{"compound": "germanium at the (10-13)[1-210] symmetric tilt grain boundary in hcp ruthenium", "system": "substitutional at the most open Ru site, one solute per 0.67 nm²", "method": "r²SCAN", "remark": "this method missed its lab check", "E_seg vs. substitutional solute in bulk Ru (E_seg < 0: segregation favored) [eV]": -0.34}